## VMoTa3C5 [R3m, rhombohedral]
LAK results
remark: doubtful: it includes the strain energy of another functional's geometry
formation energy per atom: -0.45 eV per atom

## VMoSe4 [Cmmm, orthorhombic]
r²SCAN+rVV10 results
remark: doubtful: it includes the strain energy of another functional's geometry
formation energy per atom: -0.49 eV per atom

## Ni3Pt2Fe2 [I4/mmm, tetragonal]
DFT (r2SCAN) results
remark: doubtful: it includes the strain energy of another functional's geometry
formation energy per atom: -0.09 eV per atom

## Li2Na2AsBr [R3m, rhombohedral]
DFT-PBE results
formation energy per atom: -0.81 eV per atom

## In2SrBaAs2 [Pm, monoclinic]
DFT-PBE results
remark: doubtful: it includes the strain energy of another functional's geometry
formation energy per atom: -0.69 eV per atom

## Ni8GeSi7 [Pm, monoclinic]
DFT (r2SCAN) results
formation energy per atom: -0.44 eV per atom

## VNbSe4 [Cmmm, orthorhombic]
MACE-MPA-0 (machine-learned potential) results
remark: not the ground state
formation energy per atom: -0.61 eV per atom

## SnGeO4 [I-4, tetragonal]
DFT-PBE results
formation energy per atom: -1.47 eV per atom

## Mn2Li2PAs [P4mm, tetragonal]
DFT-PBEsol results
formation energy per atom: -0.54 eV per atom

## Cu2Fe12Mn3Gd2 [R-3m, rhombohedral]
PBE+U results
formation energy per atom: 0.05 eV per atom

## CoIr2Si6 [P-3m1]
PET-OMat-S (machine-learned potential) results
formation energy per atom: -0.46 eV per atom

## Ni4PtCo5 [P3m1, trigonal]
r²SCAN+rVV10 results
remark: doubtful: it includes the strain energy of another functional's geometry
formation energy per atom: 0.03 eV per atom

## Ti5RuAl10 [P4mm]
TPSS results
remark: doubtful: it includes the strain energy of another functional's geometry
formation energy per atom: -0.45 eV per atom

## Cd2SbI, freestanding sheet
PET-OMat-S (machine-learned potential) results
formation energy per atom: -0.25 eV per atom

## BeZnSeTe [P3m1, trigonal]
MACE-MPA-0 (machine-learned potential) results
formation energy per atom: -0.58 eV per atom

## Ru2ScY4Mg [R-3m, rhombohedral]
PET-OMat-S (machine-learned potential) results
formation energy per atom: -0.09 eV per atom